{"formula": "an O vacancy with added F near the interface of SiO2 on the polar faces of Al0.25Ga0.75N", "case": "1.0 Å into the amorphous SiO2 from interface 1, the metal face, (0001), of Al0.25Ga0.75N against SiO2", "xc": "r2SCAN meta-GGA", "remark": "one site in one model; shallow levels aren't counted", "preferred charge state in the p-type limit (Fermi level at the Al0.25Ga0.75N VBM) [e]": 1, "stable defect charge state at E_F = E_C of Al0.25Ga0.75N [e]": -1}